Calculated properties

At the transition-state theory on PBEsol with r²SCAN+rVV10's prefactor level, one Au adatom on the Mo(110) surface biaxially compressed by 1.5% (remark: not checked against measurements) shows a rate constant k<sub>hop</sub>(25 °C) per path, easiest direction of 5.9e+07 s⁻¹, a rate constant k<sub>hop</sub>(100 °C) per path, easiest direction of 3.7e+08 s⁻¹, a rate constant k<sub>hop</sub>(250 °C) per path, easiest direction of 3e+09 s⁻¹ and a rate constant k<sub>hop</sub>(400 °C) per path, easiest direction of 9.7e+09 s⁻¹.